Compound	Case	Theory	Remark	Ga 2p3/2 binding energy shift relative to the substrate peak [eV]
hydroxylated β-Ga2O3(010), with 5.8 terminal OH and 5.8 bridging OH per nm²	surface Ga atom (bonded to 5 O, and to Br of the adsorbate; 1.7 Å below the adsorbate-free surface's top heavy atom) beside reacted HBr (split into Br (on Ga) and H (on O)), coverage 0.73 per nm²	PBEsol ΔSCF on r²SCAN+rVV10 geometries	its lab check passed, but had no case like this; other products may be lower	0.02